Simulation summary

1. Al-doped polar orthorhombic Hf$_{0.25}$Zr$_{0.75}$O$_2$ (Pca2₁) with Al on 6.25% of cation sites and charge-compensating vacancies on 1.56% of O sites, fully relaxed, single Zr$_{23}$Hf$_7$Al$_2$O$_{63}$ SQS: LDA (remark: not checked against measurements) arithmetic mean of the Voigt and Reuss bulk moduli 210 GPa, isotropic aggregate shear modulus, (G$_V$ + G$_R$)/2 88 GPa
2. polar orthorhombic (Pca21) HfO$_2$ with Sc on 12.5% of the cation sites and W on 6.25% of the cation sites, fully relaxed, single Hf$_{26}$Sc$_4$W$_2$O$_{64}$ SQS: r2SCAN+rVV10 (remark: not checked against measurements) arithmetic mean of the Voigt and Reuss bulk moduli 201 GPa, isotropic aggregate shear modulus, (G$_V$ + G$_R$)/2 111 GPa